First-principles data

[PET-OMAD-S+D3(BJ) (machine-learned potential)] HfZr3S8 in Cm: formation energy = -1.7 eV per atom